Calculated properties

formula & symmetry & method & volume [Å³/atom] \\
\hline
CrNaTe2 & #227 & r²SCAN+rVV10 & 25.5 \\
Y2TiO7 & #62 & r²SCAN+rVV10 & 11.5 \\
SiTe2 & I-42d & DFT-r2SCAN & 34.6 \\
Sn2Co2Ge & #164 & DFT-r2SCAN & 22.8 \\
ZrCaAs & #67 & DFT-r2SCAN & 25.1 \\
AlZn4LiSe6 & #143 & r²SCAN+rVV10 & 22.6 \\
BiMo3 & #139 & r²SCAN+rVV10 & 19.7 \\
NiBi2SrSe5 & #143 & DFT-r2SCAN & 28.4 \\
VAu5BeSb3 & C2/m & r²SCAN+rVV10 & 19.6 \\
In4NiC2 & #6 & DFT-r2SCAN & 20.0 \\
RhBF6 & #140 & DFT-r2SCAN & 12.4 \\
NiYCaF7 & #4 & r²SCAN+U & 12.5 \\
Be4ZnTe5 & #5 & r²SCAN+rVV10 & 23.5 \\
CuPd5Ni4 & #83 & DFT-r2SCAN & 13.0 \\
MoWBeMgN4 & #160 & DFT-r2SCAN & 9.3 \\
NiSbP & #9 & DFT-r2SCAN & 18.9 \\